Simulation summary

Task: estimate the PBEsol ΔSCF on r²SCAN+rVV10 geometries result for a Si atom (bonded to H and 3 C) of intact adsorbed SiHMe3 on dried amorphous SiO₂ substrate with exposed, strained silicon sites and 1.4 × 10¹⁴ free OH groups per cm² (coverage = 0.69/nm2) (remark: not checked against measurements; one small patch, and a learned potential made the glass; the surface is metastable, as it has a lower form; at best metastable, as a reacted form is lower).
Answer: core-level Si 2p3/2 binding-energy shift (relative to Si bonded to H and 3 C in gaseous SiHMe3) 1.01 eV

Q: What does optB86b-vdW on r²SCAN geometries give for interstitial copper (Cuᵢ) diffusion in MoC (molybdenum monocarbide) (P6̄m2) (remark: not checked against measurements)?
A: The migration barrier (within the (001) plane) is 2.59 eV, the upper bound on the migration barrier (in all three dimensions) is 4.88 eV and the solution energy at the highest saddle (against bulk Cu) is 8.45 eV.

Task: estimate the scalar-relativistic r²SCAN result for a two-atom system of uncharged P and Ga in free space (lowest-lying state found, unrestricted orbitals).
Answer: expectation value of S² (0.5 Å apart) 0.00, expectation value of S² (0.6 Å apart) 0.00, expectation value of S² (0.7 Å apart) 0.00, expectation value of S² (0.8 Å apart) 0.00, expectation value of S² (0.9 Å apart) 0.00 and expectation value of S² (1 Å apart) 0.00

Task: estimate the r²SCAN+rVV10//rev-vdW-DF2 result for the Al(acac)(CH₃)₂/Rh(211) adsorption complex (acac: acetylacetonate) (remark: the same calculation in rev-vdW-DF2 missed its lab check; some starts fell apart, so it may be short-lived; the slab's lower magnetic state isn't used).
Answer: adsorption energy (negative if bound) -2.83 eV and formation energy (against Al(s), CH4(g), H2O(g) and H2(g)) 2.54 eV

Q: What does HISS give for oxygen interstitial in a-InGaZnO₄ (at a site where it rests at charge 0 as a peroxide ion, with O bonded to In at 2.22 Å, and O bonded to Ga at 1.92 Å, Ga at 2.08 Å, In at 2.39 Å) (remark: a learned potential made the glass; not checked against measurements, and a related check on crystals missed; a single hole may be bound too weakly; one site in one model; includes a lasting rearrangement of the glass)?
A: The transition level below conduction band (0/-1) is 1.51 eV, the transition level below conduction band (-1/-2) is 1.75 eV, the transition level above valence band (0/-1) is 2.05 eV and the transition level above valence band (-1/-2) is 1.80 eV.

Task: estimate the DFT-PBEsol result for the band of the rock of NH2 bonded to Si (one mode per cell) at the reacting site after the step N-HfCl3* + NH3 → N-HfCl2(NH2)* + HCl (earlier: HfCl4 binds at N-H and loses Cl as HCl) on β-Si3N4(0001) with 6.0 NH2 and 6.0 NH per nm² (1.5 nm² cell) (remark: not checked against measurements; the product may have lower forms; less sure, as it couples to atoms that were held).
Answer: infrared intensity (per cell, field normal to the surface) 10 km/mol

Measurements on VSi2 (P6222) find a work function of 3.2 eV (298 K).
Q: What does rev-vdW-DF2 give for the (112̄0) face of VSi₂ (vanadium disilicide) (P6₂22) (outer planes as cut: V2Si2/Si2/VSi2/V2Si4 at depths of 0.0/0.1/1.2/2.3 Å) (remark: not checked against measurements)?
A: The work function is 4.46 eV.

Task: estimate the ωB97M-V/SMD//B3LYP-D4 result for the first transition state in the aqueous cleavage of the Si-O bond of Si(OH)3-OAl(OH)2(H2O) (a cluster model of a silicate of Al) by OH⁻ (3 further explicit waters, etchant at 1 mol/L, associative path; at this point: Si-O forms and 2 H transfers).
Answer: Si-O Wiberg bond order (bond to the leaving group) 0.64, intrinsic atomic orbital charge on the central Si 1.85 e, intrinsic atomic orbital charge on the leaving O -1.01 e and Si-O Wiberg bond order (forming bond) 0.49

Task: estimate the ωB97X-D3(BJ) result for gaseous SiF2Cl (name: chlorodifluorosilyl radical).
Answer: Si-F distance (center to ligand) 1.590 Å, Si-Cl distance 2.035 Å, Cl-Si-F angle 109 degrees and F-Si-F angle 107 degrees

Task: estimate the DFT-r2SCAN result for an O atom (bonded to 1 In, 1 Ga and 1 Zn at 1.88 to 2.12 Å) in a-In–Ga–Zn–O with cation ratio In:Ga:Zn = 3:1:1 (pristine, quenched model 1) (remark: such values missed their lab check; a learned potential made the glass).
Answer: quadrupole coupling C_Q of ¹⁷O 5.75 MHz and field-gradient asymmetry η 0.49

Q: What does LC-ωPBE-D3(BJ)/SMD//B3LYP-D4 give for Ge–Ge oxidation in GeH₂(GeH₃)–GeH₃ (Ge cluster model) by ClO⁻(aq) (3 extra explicit waters, c(etchant) = 1 mol/L, oxidation in one step) (remark: this method missed its lab check; ωB97M-V's barriers for Ge and SiGe are far above those from measured etch rates)?
A: The Gibbs energy barrier at 25 °C (largest rise from the reactants or any minimum reached first) is 161.1 kJ/mol and the log10 of the Eyring rate per bond in s⁻¹ (25 °C, 1 mol/L of etchant) is -15.4.

Task: estimate the transition-state theory on CCSD(T)//PBE0-D3(BJ) result for the gas-phase reaction S(NEt2)2 → S(NHEt)(NEt2) + C2H4 (remark: not checked against measurements).
Answer: log10 of the high-pressure rate constant in s⁻¹ (200 °C) -17.7, log10 of the high-pressure rate constant in s⁻¹ (300 °C) -12.2 and log10 of the high-pressure rate constant in s⁻¹ (400 °C) -8.4